Calculated properties

OH-terminated anatase TiO2(001) (4.7 terminal OH nm⁻²), C atom (bonded to 2 C and N) of intact adsorbed aniline, 0.78 nm⁻² coverage by r2SCAN ΔSCF on r2SCAN+rVV10 geometries (remark: the real surface's full reconstruction is left out) => C 1s binding energy (referenced to the vacuum level of the adsorbate-free surface, calibrated to one measured line) 291.31 eV